* O vacancy near the Al<sub>2</sub>O<sub>3</sub>/4H-SiC(0001) interface, C-face (000-1) 4H-SiC/a-Al<sub>2</sub>O<sub>3</sub> interface 2, site 4.3 Å into the Al<sub>2</sub>O<sub>3</sub>, bonded to 3 Al: r2SCAN (remark: one site in one model; shallow levels aren't counted; a lower structure may be missing) stable charge state at the VBM of 4H-SiC 2 e, stable charge state for E<sub>F</sub> at the 4H-SiC conduction band minimum 0.00 e
* low quartz (silicon dioxide), Ge–C defect pair (GeSi–CSi), charge +1, spin 1/2, about C1 symmetry, nucleus: Si with 4 O at 1.61 to 1.62 Å, 4.17 Å from the atom with the most spin: DD-PBE0 on HSE06 geometries Voronoi spin population of the atom 0.000 electrons
* clean vicinal Si(001)-2×1 with rebonded SB steps, reaction SiHCl3(g) → SiCl3* + H* (dissociative adsorption) at two neighbouring rebonded atoms at a step's foot (bare Si and bare Si), surface cell area 4.73 nm²: r2SCAN+rVV10 (remark: a structure isn't fully relaxed; the steps were kept buckled, though a level form with spins is lower in some methods) d(Si–Si) at the TS (bond formed) 2.97 angstrom, d(H–Si) at the TS (bond formed) 2.20 angstrom, TS bond length of the Si–H bond that is cleaved 1.54 angstrom, lower bound on the size of the imaginary frequency along the reaction coordinate at the TS 167 1/cm
* monoclinic HZO (Pc), oxygen–hafnium divacancy (VO–VHf), polar orthorhombic phase, Hf and Zr in alternate (001) planes, charge -1, spin 1/2, on the O site with 2 Hf and 1 Zr at a mean 2.11 Å, about C1 symmetry, nucleus: Zr with 7 O at 2.10 to 2.25 Å, 2.1 Å from the atom with the most spin: HSE06 (remark: this charge is never the stable one; the isotropic part is numerically unsure by about 3 MHz; the isotropic part lacks core polarization) ⁹¹Zr principal hyperfine coupling constant of smallest magnitude 8.79 MHz, zirconium-91 principal hyperfine coupling (intermediate in magnitude) 10.7 MHz, ⁹¹Zr hyperfine interaction tensor eigenvalue of greatest magnitude 11.9 MHz
* cubic diamond (carbon), N–As defect pair (NC–AsC), charge 0, atom: As with 1 N at 1.70 Å and 4 C at 1.79 to 2.26 Å, part of the defect: HSE06 ΔSCF on r2SCAN geometries (remark: such values missed their lab check) As 3d XPS chemical shift vs. As on the C site (q = +1) -1.56 eV
* gas-phase dissociative ionization e⁻ + SiMe2(NHMe) → SiMe(NHMe) + CH3⁺ + 2 e⁻: ωB97M-V//ωB97X-D3(BJ) (remark: not checked against measurements) thermochemical threshold E<sub>th</sub>(0 K) 11.64 eV
* bare Ru(0001), surface Ru atom (bonded to 9 Ru, and to Al and C of the adsorbate; 0.1 Å above the adsorbate-free surface's top heavy atom; one of 3 alike) beside intact adsorbed AlMe3, coverage 0.99 per nm²: r2SCAN+rVV10 (remark: at best metastable, as a reacted form is lower) shortest Ru–Ru bond length 2.61 angstrom, length of the longest ruthenium–ruthenium bond 2.86 angstrom, Ru–Al bond length to the adsorbate 2.51 angstrom, Ru–C bond length to the adsorbate 2.54 angstrom
* one Mn atom on free-standing monolayer h-BN with a single B vacancy, at 2% biaxial tension: HSE06+rVV10 on r2SCAN+rVV10 geometries (remark: not checked against measurements) penetration barrier through the sheet from the landing site 0.41 eV
* a-Si<sub>3</sub>N<sub>4</sub> surface bearing 4.3 NH<sub>2</sub> groups and 4.3 NH groups per nm², reaction Mo(CO)6 → MoC6O6(NH2)* (in which the surface's Si-N bond parts, with what it took from the surface in brackets) at a full inhibitor layer of CF3COOH (bound by CF3COOH + NH2* → C2O2F3* + NH3; 3.4 per nm²), less one molecule per cell,, 1.16 nm² supercell, gas pressure 10 Pa: transition-state theory on HSE06-D3(BJ)//r2SCAN+rVV10 (remark: not checked against measurements; its edge-sharing tetrahedra may be unusually reactive; one patch of a glass that a learned potential made; the slab has a lower form; with estimated vibrations) lg(r<sub>net</sub> / s⁻¹) per site, competing pathways excluded, T = 150 °C -20.5, lg(r<sub>net</sub> / s⁻¹) per site, competing pathways excluded, T = 250 °C -16.7, lg(r<sub>net</sub> / s⁻¹) per site, competing pathways excluded, T = 350 °C -14.0
* amorphous Al2O3 with 7.2 OH per nm², reaction O-H* + MoO2Cl2 → O-MoO2Cl* + HCl at a full inhibitor layer of trichloro(propyl)silane (bound by Si(nPr)Cl3 + H* → SiC3H7Cl2* + HCl; 2.7 per nm²), 1.11 nm² cell: ωB97M-V//r2SCAN+rVV10 (remark: not checked against measurements; one patch of a glass that a learned potential made; the separated products may be too high; the slab has a lower form) energy of the separated products relative to the separated reactants 0.12 eV
* ZrO<sub>2</sub>:Ga,F (antipolar Pbca, Ga = 6.25% of cations, F = 3.12% of anions), stress-free, Zr<sub>30</sub>Ga<sub>2</sub>O<sub>62</sub>F<sub>2</sub> SQS supercell, one configuration: r2SCAN+rVV10 average Bader charge of Ga 2.01 e, average Bader charge of Zr 2.69 e, average Bader charge of O -1.34 e, average Bader charge of F -0.80 e
* amorphous-phase InGaZnO<sub>4</sub>, O atom (bonded to 1 In, 1 Ga and 1 Zn; 3.18 Å from the defect) at interstitial H (charge -1; as H on metal; nearest metals Zn at 1.6 Å, In at 1.9 Å, Zn at 2.6 Å, Ga at 3.0 Å and In at 3.3 Å): LAK on r2SCAN geometries (remark: such values missed their lab check; a learned potential made the glass; usually not the lowest form at this charge) nuclear quadrupole coupling constant C_Q of ¹⁷O 4.65 MHz
* Cl-terminated (-111) surface of monoclinic HfO<sub>2</sub> with 9.2 Cl atoms per nm², reaction Hf(CH3)3* + Cl* → Hf vacancy + HfCl(CH3)3(g) at a top Hf atom (originally bonded to 4 O and 3 Cl), surface unit cell of 1.31 nm²: rev-vdW-DF2//r2SCAN+rVV10 (remark: not checked against measurements; includes the strain of a crowded layer; may include a rearrangement of the surface) desorption energy of the etching product 1.22 eV
* gas-phase reaction MoCl(NH2)4 → Mo(NH2)4 + Cl: PBE0-D3(BJ) enthalpy of bond dissociation at 298 K 338.3 kJ/mol, ΔrS(298 K, 1 bar) 115 J/(mol K)
* P adatom on Mo(110): r2SCAN+rVV10//rev-vdW-DF2 (remark: the same calculation in rev-vdW-DF2 missed its lab check) E<sub>f</sub> (vs. PH<sub>3</sub>(g), H<sub>2</sub>(g)) -2.59 eV
* N-for-O substitution at the (010)-plane 180° ferroelectric domain wall in o-phase (Pca2_1) HfO<sub>2</sub>, DW type: locally Pbca with tetragonal pattern inverted and no polar-layer offset, charge: -1, defect position in nonpolar parent cell: (0.25, 0.75, 0.25), site: 3-fold O, DW area per defect: 53 Å², DW motion: O through the cation plane: LDA on r2SCAN+rVV10 geometries (remark: not checked against measurements) barrier to domain-wall motion in the defect-free reference, same wall area 0.840 eV
* gas-phase reaction of TaCl5 with (CH3)2NNH2 to form Ta(CH3N(CH3)NH)Cl4 by proton transfer and HCl elimination: r2SCAN-D4//ωB97X-D3(BJ) (remark: the same calculation in ωB97M-V missed its lab check on transition metals' reaction enthalpies) Δ<sub>r</sub>H(298 K) -19.5 kJ/mol
* amorphous oxide with a metal composition of In:Ga:Zn = 5:1:6, O atom (bonded to 2 In, 1 Ga and 1 Zn; 3.27 Å from the defect) at an O vacancy holding two H (charge +2; as one H on metal and a hydroxyl; the missing O was bonded to 2 In and 1 Ga; nearest metals Ga at 1.7 Å, In at 2.1 Å, Zn at 3.2 Å, In at 3.3 Å and Zn at 3.4 Å): r2SCAN (remark: not checked against measurements; a learned potential made the glass; without the cell's charged background, about 0.2 eV higher per unit of positive charge; with the core hole its sign may differ) O 1s XPS binding energy shift (initial-state approximation) referenced to the mean of all O sites in the defect-free film 0.29 eV, initial-state oxygen 1s core-electron binding energy minus that of the same atom without the defect -0.25 eV
* clean Cu(111), reaction [C2H3O2]* + AlMe3 → Me* + [C2H3O2]AlMe2* (AlMe3 = trimethylaluminium) at a full inhibitor layer of acetic acid (bound by AcOH → C2H3O2* + ½ H2; 6.7 per nm²), 1.48 nm² surface unit cell: rev-vdW-DF2//r2SCAN+rVV10 (remark: not checked against measurements; the top may be a constrained point on the way into the layer) transition-state level, with the zero of energy at the separated reactants 0.15 eV
* gas-phase dissociative ionization e⁻ + BH(OiPr) → BH⁺ + OiPr + 2 e⁻: CCSD(T)//ωB97X-D3(BJ) (remark: not checked against measurements) thermochemical threshold E<sub>th</sub>(0 K) 14.86 eV
* H adsorbed on clean Ir(100), coverage 10.2 nm⁻², reaction H(g) → H(surface), surface unit cell of 1.18 nm²: rev-vdW-DF2//r2SCAN+rVV10 (remark: r2SCAN+rVV10 missed its lab check) mean reaction energy between zero coverage and this coverage -3.09 eV
* Ge-doped tetragonal ZrO<sub>2</sub> (P42/nmc) with 6.25% of the cation sites substituted, coherent with the (001) plane of the polar phase at +2% biaxial strain, in its own most stable orientation, one SQS supercell (Zr<sub>30</sub>Ge<sub>2</sub>O<sub>64</sub>): LDA (remark: the same calculation in r2SCAN+rVV10 missed its lab check; the tetragonal cell is distorted, and is tetragonal only on average) film energy relative to the polar orthorhombic phase (Pca2_1) film -15.0 meV per formula unit
* gaseous Al(MeCp), 10 Pa in a N<sub>2</sub> background of 100 Pa: unimolecular rate theory on r2SCAN-D4//PBE0-D3(BJ) (remark: the same calculation in ωB97M-V missed its lab check on main-group rates) log k upper limit (base 10, k in s⁻¹) for total one-step unimolecular decomposition at 100 °C -34.4, log k upper limit (base 10, k in s⁻¹) for total one-step unimolecular decomposition at 200 °C -23.5, log k upper limit (base 10, k in s⁻¹) for total one-step unimolecular decomposition at 300 °C -16.3, log k upper limit (base 10, k in s⁻¹) for total one-step unimolecular decomposition at 400 °C -11.3, lower bound on the temperature at which the total one-step unimolecular decomposition rate reaches 0.01 s⁻¹ 725 °C
* amorphous oxide with a metal composition of In:Ga:Zn = 1:3:6, O atom (bonded to 1 Ga and 3 Zn; 3.00 Å from the defect) at interstitial H (charge -1; as H on metal; nearest metals Ga at 1.6 Å, Zn at 1.9 Å, Zn at 2.6 Å, Ga at 2.7 Å and Ga at 3.1 Å): LAK on r2SCAN geometries (remark: such values missed their lab check; a learned potential made the glass; usually not the lowest form at this charge) nuclear quadrupole coupling constant C_Q of ¹⁷O 2.36 MHz
* Ti-substituted Pca2₁ HfO<sub>2</sub>, 3.12% of cation sites, stress-free, Hf<sub>31</sub>TiO<sub>64</sub> SQS supercell, one configuration: r2SCAN+rVV10 tr(ε^S)/3 (static, relative) 22.0, low-frequency dielectric constant along [100], the long axis, at constant strain 19.6, strain-clamped static dielectric constant ε<sub>bb</sub> 24.0, ε<sub>c</sub> at fixed strain (static, polar axis) 22.4
* gas-phase elimination of an atomic hydrogen anion from TiH<sub>2</sub>F<sub>2</sub>⁻ to leave TiHF<sub>2</sub>: ωB97M-V//ωB97X-D3(BJ) (remark: not checked against measurements) energy change on dissociation at 0 K 3.40 eV
* HF-promoted Si–N hydrolysis of the silicon nitride model cluster Si(OH)<sub>3</sub>-NHSiH<sub>3</sub> in water, microsolvated by 3 extra waters, 1 mol/L etchant, associative route: ωB97M-V/SMD//B3LYP-D4 (remark: this method missed its lab check; in ωB97M-V/SMD it lies below a neighboring minimum, so is no barrier from that side) G(TS2) − G(separated reactants) for Si–N bond breaking with H transfer at 25 °C 29.9 kJ/mol
* CH<sub>3</sub> overlayer on tetragonal MoSi<sub>2</sub>(112) with Si termination, 1.24 nm² surface supercell: rev-vdW-DF2 (remark: the surface itself rearranges) work function Φ at 6.5 nm⁻² 4.03 eV, mean net charge per adsorbate from Bader analysis, coverage 6.5 per nm² -0.66 e, work function Φ at 8.1 nm⁻² 3.82 eV, mean net charge per adsorbate from Bader analysis, coverage 8.1 per nm² -0.66 e, work function Φ at 9.7 nm⁻² 4.06 eV, mean net charge per adsorbate from Bader analysis, coverage 9.7 per nm² -0.65 e
* hafnon (hafnium orthosilicate), antisite Si on the Hf sublattice (SiHf), spin-1 center in the +2 charge state, symmetry close to C1: PBEsol on HSE06 geometries (remark: a lower, rearranged state exists) summed spin population Σρ(Hf) -0.03 electrons, summed spin population Σρ(O) 2.06 electrons, summed spin population Σρ(Si) -0.03 electrons
* Al(OH)<sub>2</sub>⁻ + F dissociation channel of electron attachment to an isolated AlF(OH)<sub>2</sub> molecule: B2GP-PLYP-D3(BJ)//ωB97X-D3(BJ) (remark: not checked against measurements) thermochemical threshold E<sub>th</sub>(0 K) 5.38 eV
* gaseous RhH(acac)(cod)I, acac: acetylacetonate, cod: 1,5-cyclooctadiene: ωB97X-D3(BJ) magnitude of the dipole moment 5.94 D
* gaseous Al(N(CH3)2)2(hfac), 10 Pa in 100 Pa of N2, hfac: hexafluoroacetylacetonate: unimolecular rate theory on r2SCAN-D4//PBE0-D3(BJ) (remark: the same calculation in ωB97M-V missed its lab check on main-group rates) log k upper limit (base 10, k in s⁻¹) for total one-step unimolecular decomposition at 100 °C -16.8, log k upper limit (base 10, k in s⁻¹) for total one-step unimolecular decomposition at 200 °C -10.1, log k upper limit (base 10, k in s⁻¹) for total one-step unimolecular decomposition at 300 °C -5.1, log k upper limit (base 10, k in s⁻¹) for total one-step unimolecular decomposition at 400 °C -1.5, lower bound on the temperature at which the total one-step unimolecular decomposition rate reaches 0.01 s⁻¹ 385 °C